Computed values

4H-cadmium iodide by HSE06 with spin-orbit coupling -> overall share of the conduction edge's spins on one axis in HSE06 50 %, excess of the least direct gap over the band gap with spin-orbit coupling in HSE06 0.23 eV, valley splitting of the valence edge in HSE06 0.000 meV